Simulation summary

formula & system & theory & remark & ¹⁷O quadrupolar coupling constant C_Q [MHz] & quadrupole asymmetry parameter η \\
\hline
InGaZnO$_{4}$ (amorphous, low density, 5.53 g/cm³) & O atom (bonded to 2 In, 1 Ga and 1 Zn at 1.87 to 2.16 Å), defect-free, quenched sample 1 & r²SCAN & such values missed their lab check; a learned potential made the glass & -2.32 & 0.72 \\